DFT-LDA gives Zn2SeCl2 in P-3m1, No. 164 a heat of formation of -0.94 eV per atom. PET-OMat-S (machine-learned potential) gives Sn2Ni3Cu3 in Fmmm, No. 69 a ΘD (elastic) of 313.6 K. r2SCAN+D4 predicts that Al3BN4 in P-43m, No. 215 (+1% biaxial strain in the (110) plane) has a lowest zone-centre optic mode frequency (negative when imaginary) of 348.8 cm-1, a mean high-frequency relative permittivity of 4.503 and an orientationally averaged refractive index in the long-wavelength limit of 2.122. MACE-MPA-0 (machine-learned potential) gives SrY2P in R-3m a single-crystal elastic constant C11 of 73.75 GPa, a single-crystal elastic constant C12 of 20.92 GPa, a single-crystal elastic constant C13 of 17.76 GPa, a single-crystal elastic constant C33 of 45.78 GPa and a single-crystal elastic constant C44 of 0.98 GPa. r²SCAN predicts that InGa4PAs4 in R3m has a V/N of 23.3 Å³ per atom. GGA-PBEsol gives BeGeN2 in I-42d a ΘD (elastic) of 852.1 K. r²SCAN predicts that ZnCP2 in R-3m, No. 166 has a heat of formation of 0.50 eV per atom. r²SCAN gives gamma-TaNO (-0.8% biaxial strain in the (001) plane) a static dielectric constant ε0 of 32.2. r²SCAN predicts that ScLaLiNaTe4 in P2/m, No. 10 has a hole effective mass (harmonic mean over directions) of 0.415 m_0, a highest Gamma-point phonon wavenumber of the calculated cell of 229.8 cm-1 and a ΔH_mix relative to Li2LaScTe4 (P2/m) and Na2LaScTe4 (P2/m) of -9.042 meV per atom. r²SCAN gives Pb3S2Se in Cmc2_1, No. 36 (on the lattice of Hg3S2Se) a calculated bandgap of 0.20 eV. GGA-PBEsol gives YVO4 (yttrium orthovanadate) in P2/c, No. 13 (remark: doubtful: it relaxed to a cell whose proportions differ from the given one's by over 8%) a polycrystalline shear modulus in the Voigt-Reuss-Hill approximation of 56.83 GPa, a modulus of elasticity (Hill average) of 151.6 GPa, a Poisson's ratio from the Hill-averaged bulk and shear moduli of 0.334, a polycrystalline longitudinal sound velocity of 6.811 km/s and a polycrystalline transverse sound velocity of 3.403 km/s. As measured, YVO4 (I41/amd) has a Young's modulus of 133 GPa and a Poisson's ratio of 0.33 (single crystal, Nd-doped). HSE predicts that HgAgPO4 in Pc, No. 7 has a calculated bandgap of 2.66 eV. DFT-LDA gives CrV3Ta2 in R-3m, No. 166 a calculated bandgap of 0.00 eV. r²SCAN gives InAl5As3Sb3 in P3m1 a lowest zone-centre optic mode frequency (negative when imaginary) of 34.69 cm-1. SevenNet-l3i5 (machine-learned potential) predicts that Li5AlO4 (pentalithium aluminate) in P2/m, No. 10 has a polycrystalline shear modulus in the Voigt-Reuss-Hill approximation of 66.58 GPa, a modulus of elasticity (Hill average) of 164.9 GPa, a Poisson's ratio from the Hill-averaged bulk and shear moduli of 0.238, a polycrystalline longitudinal sound velocity of 8.675 km/s, a polycrystalline transverse sound velocity of 5.086 km/s and a ΘD (elastic) of 835.6 K. HSE gives Zn3BeS2Te2 in Amm2, No. 38 a calculated bandgap of 2.01 eV.